DFT results

crystal & symmetry & system & theory & volume per atom [Å^3/atom] \\
\hline
monoclinic HfTi$_{2}$NiSi$_{4}$ (hafnium titanium nickel silicide) & No. 6 & under 15 GPa pressure & PET-OMat-S (machine-learned potential) & 13.7 \\
trigonal InScN$_{2}$ (indium scandium nitride) & No. 156 & - & DFT-PBEsol & 14.5 \\
cubic Cu$_{4}$OS & No. 215 & +1% uniaxial strain parallel to [111] & DFT-PBEsol & 15.6 \\
monoclinic Ga$_{4}$PAsSb$_{2}$ & No. 8 & (001) plane strained biaxially by -2% & DFT-PBE & 25.2 \\